Simulation summary

compound  symmetry  case  theory  remark  substitution energy [eV]
AlIn₃P₂As₂  P3m1, trigonal  Si substitutional on As (Si_As) (next to 4 In), 1 in 8  DFT (PBEsol)  -  1.26
Heusler Ga₂IrLi  -  Sn substitutional on Ga (Sn_Ga), 1 in 16  DFT (PBEsol)  -  0.62
In4NAs3  Amm2  S substituting for As (site 1 of 2), 1 in 12  r2SCAN+rVV10  doubtful: it includes the strain energy of another functional's geometry  -1.22
Cu₃Au₂Pt₂  P1̄, triclinic  In substitutional on Au (In_Au), 1 in 8  DFT (r2SCAN)  -  -0.61
SnIn₃  P4/mmm, tetragonal  Ge substitutional on Sn (Ge_Sn), 1 in 8  DFT (PBEsol)  -  0.37
Au₃Ni  P4/mmm, tetragonal  Cu substitutional on Au (Cu_Au) (next to 12 Au), 1 in 24  DFT (r2SCAN)  -  0.03
TlPd₂Se₃  P3̄m1, trigonal  Pb substitutional on Tl (Pb_Tl), 1 in 6  DFT (r2SCAN)  -  0.31
CuSiO₃ (copper metasilicate)  Pmma, orthorhombic  Li substitutional on Cu (Li_Cu), 1 in 8  r2SCAN+rVV10  not the ground state  -1.76
Fe₂TiBa₃O₉  P3̄m1, trigonal  Ga substitutional on Fe (Ga_Fe) (site 3 of 3), 1 in 4  DFT (PBEsol)  -  -0.47
TaNb2CN2  P-6m2  W substituting for Nb (next to 3 C and 3 N), 1 in 16  hybrid DFT (HSE06)  doubtful: it includes the strain energy of another functional's geometry  1.50
W4Ag  I4/m  Cu substituting for Ag, 1 in 5  DFT (LDA)  doubtful: it includes the strain energy of another functional's geometry  -0.54
β′-Mg₉Si₅  -  Pb substitutional on Mg (Pb_Mg) (4-fold site), 1 in 18  PET-OMat-S (machine-learned potential)  -  1.17